| Compound | System | Theory | Remark | Result |
|---|---|---|---|---|
| reaction Co(tmeda)Cl* → Co(tmeda)* + Cl* on Co/Si-terminated CoSi2(110) | tmeda: tetramethylethylenediamine | harmonic transition-state theory on rev-vdW-DF2 | this method missed its lab check on barriers; only an estimate, as no saddle converged | log10 of the forward rate constant in s⁻¹ at 200 °C 11.3; log10 of the forward rate constant in s⁻¹ at 300 °C 11.5; log10 of the forward rate constant in s⁻¹ at 400 °C 11.7; log10 of the reverse rate constant in s⁻¹ at 300 °C, per site at unit coverages 5.9 |
| RhCl(PF₃)₂* dissociation into RhCl(PF₃)* and PF₃* on Cl-precovered Rh(211) (5.6 Cl/nm²) | slab area 1.78 × 10⁻¹⁴ cm² per cell | harmonic transition-state theory on optB88-vdW//rev-vdW-DF2 | the same calculation in rev-vdW-DF2 missed its lab check on clean surfaces' barriers; a bond is so stretched that an adsorbate may be little more than its pieces; an adsorbed state may be short-lived; it may split as it lands; may be too fast, as any rise to the separated fragments isn't counted | log10 of the forward rate constant in s⁻¹ at 200 °C 11.6; log10 of the forward rate constant in s⁻¹ at 300 °C 11.7; log10 of the forward rate constant in s⁻¹ at 400 °C 11.8 |
| the reaction SiI3N(C(CH3)(NCH3))(CH3)* → SiI2N(C(CH3)(NCH3))(CH3)* + I* on Ni/Si-terminated NiSi(010) (axes b < a < c) | - | harmonic transition-state theory on optB88-vdW//rev-vdW-DF2 | the same calculation in rev-vdW-DF2 missed its lab check on barriers; a lower, chelated state may have been missed | log10 of the forward rate constant in s⁻¹ at 200 °C 10.9; log10 of the forward rate constant in s⁻¹ at 300 °C 11.3; log10 of the forward rate constant in s⁻¹ at 400 °C 11.6 |
| reaction CuCl* + H* → Cu* + HCl* on Al/Cu-terminated η2-CuAl(001) (axes b < c < a) | - | harmonic transition-state theory on optB88-vdW//rev-vdW-DF2 | the same calculation in rev-vdW-DF2 missed its lab check on barriers; only an estimate, as no saddle converged | log10(kf/s⁻¹) at 200 °C, per site at unit coverages -7.3; log10(kf/s⁻¹) at 300 °C, per site at unit coverages -3.7; log10(kf/s⁻¹) at 400 °C, per site at unit coverages -1.1; log10 of the reverse rate constant in s⁻¹ at 300 °C, per site at unit coverages 12.6 |
| C2* → 2 C* on the Al-terminated Ni₂Al₃(101̄1) surface | - | harmonic transition-state theory on rev-vdW-DF2 | this method missed its lab check on barriers; the saddle has no imaginary mode on a rigid slab; a much lower path may exist | log10 of the forward rate constant in s⁻¹ at 200 °C -7.8; log10 of the forward rate constant in s⁻¹ at 300 °C -4.2; log10 of the forward rate constant in s⁻¹ at 400 °C -1.7; log10 of the reverse rate constant in s⁻¹ at 300 °C, per site at unit coverages -15.3 |
| reaction HfCp2(NH)Cl* → Hf(HCl)Cp2N* on Hf/N-terminated HfN(100) | - | harmonic transition-state theory on optB88-vdW//rev-vdW-DF2 | the same calculation in rev-vdW-DF2 missed its lab check on barriers; the barrier may be far too high, as the path may not begin at the reactant's lowest pose; the path's real top is probably higher; probably too high; only an estimate, as no saddle converged; a reactant or product has no intact minimum | log10 of the forward rate constant in s⁻¹ at 200 °C -24.1; log10 of the forward rate constant in s⁻¹ at 300 °C -17.2; log10 of the forward rate constant in s⁻¹ at 400 °C -12.3 |
| SiH₃CH₃* → SiH₂CH₃* + H* (MnP-type RhSi(011), b < a < c, Si-terminated, precovered with 12.6 Si nm⁻²) | slab area 1.58 × 10⁻¹⁴ cm² per cell | harmonic transition-state theory on RPBE//rev-vdW-DF2 | the search may have missed a lower arrangement of the layer; the reactant is unbound in this method, so this means little | log10 of the forward rate constant in s⁻¹ at 200 °C 4.9; log10 of the forward rate constant in s⁻¹ at 300 °C 6.0; log10 of the forward rate constant in s⁻¹ at 400 °C 6.9 |
| transfer of one fluorine atom from adsorbed Al(N(CH₃)₂)F₂ to the Al/Ru-terminated RuAl(110) surface leaving adsorbed Al(N(CH₃)₂)F | - | harmonic transition-state theory on RPBE//rev-vdW-DF2 | - | log10 of the forward rate constant in s⁻¹ at 200 °C 6.1; log10 of the forward rate constant in s⁻¹ at 300 °C 7.4; log10 of the forward rate constant in s⁻¹ at 400 °C 8.3; log10 of the reverse rate constant in s⁻¹ at 300 °C, per site at unit coverages 11.8; log10 of the probability of reaction per surface impingement from the gas at 300 °C -1.7 |
| dissociation of SiCl₄* into SiCl₃* and Cl* on the Si-terminated (112) surface of tetragonal MoSi₂ precovered with 16.9 Si/nm² | slab area 1.24 × 10⁻¹⁴ cm² per cell | harmonic transition-state theory on r2SCAN+rVV10//rev-vdW-DF2 | the same calculation in rev-vdW-DF2 missed its lab check on clean surfaces' barriers; the surface itself rearranges; the layer rearranges into a lower form than its reference; the layer has a lower arrangement that the search missed; counts from the reactant's rearranged layer; DFT didn't follow the whole path; may be too fast, as any rise to the separated fragments isn't counted | log10 of the forward rate constant in s⁻¹ at 200 °C 7.2; log10 of the forward rate constant in s⁻¹ at 300 °C 8.1; log10 of the forward rate constant in s⁻¹ at 400 °C 8.7 |
| reaction MoCp2Cl2* → Mo(cyclo[CCHCHCHCH])CpCl2* + H* on Mo(110) precovered with 11.4 H per nm² | slab area 1.75 × 10⁻¹⁴ cm² per cell | harmonic transition-state theory on r2SCAN+rVV10//rev-vdW-DF2 | the same calculation in rev-vdW-DF2 missed its lab check on clean surfaces' barriers; an adsorbed state may be short-lived; may be too fast, as any rise to the separated fragments isn't counted | log10 of the forward rate constant in s⁻¹ at 200 °C 5.0; log10 of the forward rate constant in s⁻¹ at 300 °C 6.4; log10 of the forward rate constant in s⁻¹ at 400 °C 7.4 |
| reaction Mo(N(CH3)2)2N* → Mo(N(CH3)2)2* + N* on Mo/N-terminated β-Mo2N(001) | - | harmonic transition-state theory on rev-vdW-DF2 | this method missed its lab check on barriers | log10 of the forward rate constant in s⁻¹ at 200 °C -2.8; log10 of the forward rate constant in s⁻¹ at 300 °C 0.1; log10 of the forward rate constant in s⁻¹ at 400 °C 2.0; log10 of the reverse rate constant in s⁻¹ at 300 °C, per site at unit coverages 1.3 |
| the reaction RuOF4* → RuOF3* + F* on Ru(0001) precovered with 7.9 NH per nm² | 1.02 nm² cell | harmonic transition-state theory on RPBE//rev-vdW-DF2 | the layer rearranges into a higher form than its reference, and a lower one may exist; the barrier may be too high, as the path starts above the reactants' lowest state; may be too fast, as any rise to the separated fragments isn't counted | log10 of the forward rate constant in s⁻¹ at 200 °C 6.4; log10 of the forward rate constant in s⁻¹ at 300 °C 7.6; log10 of the forward rate constant in s⁻¹ at 400 °C 8.4 |